trigonal CsInCdBr6 (space group No. 149) by LAK (remark: doubtful: it includes the strain energy of another functional's geometry) => E_form -1.46 eV per atom
MgHfAg2 (space group Fm-3m) by GGA-PBEsol => E_form -0.12 eV per atom
Cs2RbKH4 (space group P4/mmm) by rev-vdW-DF2 => E_form 0.00 eV per atom
cubic BaPdF6 (barium hexafluoropalladate) (space group No. 225) by GGA-PBEsol => E_form -2.34 eV per atom
cubic BaCd2 (space group No. 227) by PBEsol+D3(BJ) => E_form -0.31 eV per atom
cubic In2Ge2S7 (space group No. 227) by r²SCAN => E_form -0.24 eV per atom
monoclinic ordered PbSe0.5S0.5 (space group No. 12) by GAM => E_form -0.44 eV per atom
trigonal Cd2SnS2Se (space group No. 156) by DFT-LDA => E_form -0.54 eV per atom
rhombohedral K3CuC4N4 (space group No. 161) by AM05 => E_form -0.23 eV per atom
cubic NaCdBi (space group No. 216) by MACE-MPA-0 (machine-learned potential) => E_form -0.22 eV per atom
hexagonal LaHI2 (space group No. 194) by DFT-LDA => E_form -1.65 eV per atom
rhombohedral Be3Zn2S3Se2 (space group No. 160) by r²SCAN => E_form -0.96 eV per atom
Pt2FePd5 (space group I4/mmm) by r²SCAN => E_form -0.12 eV per atom
trigonal HfZrPtS6 (space group No. 156) by HSE06+D3(BJ) => E_form -1.42 eV per atom
monoclinic KNa2Au3C6 (space group No. 12) by GGA-PBEsol => E_form 0.31 eV per atom
Li2CdSnSeSTe2 (space group Cm) by AM05 (remark: doubtful: it includes the strain energy of another functional's geometry) => E_form -0.64 eV per atom
rhombohedral TiFeO3 (space group No. 161) by GGA-PBEsol => E_form -2.24 eV per atom [experiment: TiFeO3 (ilmenite, R-3): formation enthalpy -1231.9 kJ/mol (298.15 K)]
ScHfTi2P2 (space group I4mm) by GGA-PBEsol => E_form -1.21 eV per atom
trigonal RbPbTlBr6 (space group No. 149) by PET-OMAD-S (machine-learned potential) => E_form -1.02 eV per atom
orthorhombic ScSi (scandium monosilicide) (space group No. 62) by r2SCAN+rVV10 (remark: doubtful: it includes the strain energy of another functional's geometry) => E_form -0.89 eV per atom
orthorhombic AlNbO4 (aluminum niobate) (space group No. 65) by r2SCAN+D3(BJ) => E_form -3.04 eV per atom
orthorhombic TaNb2N (space group No. 65) by r2SCAN+rVV10 => E_form -0.68 eV per atom
tetragonal W4CuGa (space group No. 97) by DFT-LDA (remark: doubtful: it includes the strain energy of another functional's geometry) => E_form 0.25 eV per atom
orthorhombic ordered Ga0.25Al0.75Sb (space group No. 25) by PET-MAD-S 1.6 (machine-learned potential) => E_form -0.25 eV per atom